Computed values

Al3Sn3Yb2 (space group Pmmm) by DFT (r2SCAN) => calculated band gap 0.00 eV